Ag2HgGeS4 (Pc)
functional: a fit to the RPA's screening (on r²SCAN's bands)
inverse range of the screening: 1.24 Å⁻¹

BaO$_{6}$ (C2/c)
functional: r2SCAN meta-GGA
largest atomic moment: 0.47 μB
magnetisation: 0.41 T
lead of parallel spins over the best other order: 2 meV per magnetic atom

Ta$_{2}$Se(001) surface (P4/nmm)
functional: r²SCAN+rVV10
surface energy: 0.28 J/m²

stannite-type ZnCu$_{2}$SiTe$_{4}$
functional: HSEsol
net magnetic moment: 0.00 μB per atom

Zn$_{9}$Ni$_{3}$Zr (C2/m)
functional: r²SCAN, intrinsic part, bands filled at 300 K
spin Hall conductivity in r2SCAN: 79 ħ/e S/cm
spin Hall conductivity in r2SCAN with the spin along its own flow: 107 ħ/e S/cm

Sn$_{2}$Mo (P6$_{2}$22)
functional: r2SCAN meta-GGA
computed band gap: 0.00 eV

ScMoO4 (P-1)
functional: r²SCAN with independent particles and HSE06's gap, at long wavelengths
long-wave birefringence by independent particles: 0.470
long-wave refractive index by independent particles: 2.57

CrScOTe$_{2}$ (P$\bar{1}$)
functional: r2SCAN meta-GGA
remark: the magnetic order is undecided
largest atomic moment: 2.65 μB
magnetisation: 0.32 T
lead of parallel spins over the best other order: 3 meV per magnetic atom

Ti$_{4}$LaSe$_{8}$ (C2)
functional: r²SCAN, at 300 K with vibrations
volume at 300 K with vibrations by r2SCAN: 25.34 Å³ per atom

MgCdSn2As4 (I-4)
functional: HSE06 hybrid DFT
computed least direct gap: 0.84 eV

Tb$_{5}$Te$_{4}$ (I4/m)
functional: r²SCAN+rVV10
remark: 4f levels left out
computed band gap: 0.00 eV

orthorhombic ScLaO$_{3}$
functional: r²SCAN with independent particles and HSE06's gap, where absorption reaches 1 per μm
photon energy at which absorption reaches 1 per μm: 6.05 eV

Cd$_{3}$Te$_{2}$S (P3m1)
functional: r²SCAN with independent particles and HSE06's gap, at long wavelengths
long-wave birefringence by independent particles: 0.026
long-wave refractive index by independent particles: 2.59

Sm (Fm-3m), (111) surface
functional: r2SCAN meta-GGA
work function: 3.22 eV
experimental value: Sm (rhombohedral, R-3m): work function 2.7 eV

RaMn$_{2}$O$_{9}$As$_{2}$ (C2)
functional: r²SCAN+U
volume: 15.0 Å³ per atom

BaSi$_{6}$ON$_{8}$ (Imm2), gap: HSE06, wavelength: 589, thickness: 500
functional: r²SCAN with independent particles and HSE06's gap, at long wavelengths
long-wave refractive index by independent particles: 1.95
long-wave birefringence by independent particles: 0.011

ordered CdSnSb$_{1.5}$P$_{0.5}$ (C2)
functional: HSE06 hybrid DFT
remark: k-mesh untested
lattice thermal conductivity along a at 300 K by the Boltzmann equation in HSE06: 4.75 W/(m K)
lattice thermal conductivity along b at 300 K by the Boltzmann equation in HSE06: 5.05 W/(m K)
lattice thermal conductivity along c at 300 K by the Boltzmann equation in HSE06: 4.75 W/(m K)
mean lattice thermal conductivity with one isotope of each element at 300 K by the Boltzmann equation in HSE06: 4.95 W/(m K)
lattice thermal conductivity in its best direction at 300 K by the Boltzmann equation in HSE06: 5.05 W/(m K)

GeSb4S7 (P-3m1)
functional: BSE on r²SCAN
linear dichroism of the S K edge: 0.21 Mb
depth of the S K edge's first peak under the conduction band by the Bethe-Salpeter equation: -0.7 eV

PdNa$_{2}$P (Cmcm)
functional: DFT (PBEsol)
bulk modulus: 39 GPa

AlTi$_{3}$O (Cmcm)
functional: r2SCAN meta-GGA
bulk modulus: 155 GPa

alpha-V$_{2}$Zn$_{3}$O$_{8}$
functional: HSE06 hybrid DFT
highest vibration at Γ, without the longitudinal shift, in HSE06: 932 cm⁻¹
scattering efficiency of the strongest Raman line above 50 cm⁻¹ in HSE06: 378.0 10⁻⁹ per cm and steradian
scattering efficiency of all the Raman lines above 50 cm⁻¹, longitudinal ones aside, in HSE06: 903.2 10⁻⁹ per cm and steradian
share of the strongest Raman line in the spectrum's area, in HSE06: 42 %
frequency of the strongest Raman line in HSE06: 898 cm⁻¹

pyrite-type CdS$_{2}$ (Pa$\bar{3}$), temperature: 900, bands: hse06, carriers: electrons, doping: 19
functional: r²SCAN's bands fitted to HSE06's (with spin-orbit coupling)
band gap of the bands used, in HSE06 with spin-orbit coupling: 2.19 eV

TbAsO$_{4}$ (I4$_{1}$/amd)
functional: r2SCAN meta-GGA
bulk modulus: 144 GPa

CdSiN$_{2}$(100) surface (Pna2$_{1}$)
functional: r2SCAN meta-GGA
ionization potential: 5.21 eV